Simulation summary

r2SCAN+rVV10 gives Sn(NMe2)4 adsorbed on bare NiSi(010), in the setting Pnma, whose b is the shortest axis (coverage 0.44 per nm², intact) (remark: the thin slab distorts; the surface is metastable, as it has a lower form; at best metastable, as a reacted form is lower in r2SCAN+rVV10) a length of the shortest adsorbate-to-surface Sn-Ni bond of 2.90 angstrom, a length of the shortest adsorbate-to-surface Sn-Si bond of 2.70 angstrom, a length of the shortest adsorbate-to-surface N-Ni bond of 2.01 angstrom, a largest Sn-N bond length change, adsorbed minus free molecule of 0.335 angstrom, a largest C-N bond length change, adsorbed minus free molecule of 0.020 angstrom and a largest C-H bond length change, adsorbed minus free molecule of 0.010 angstrom.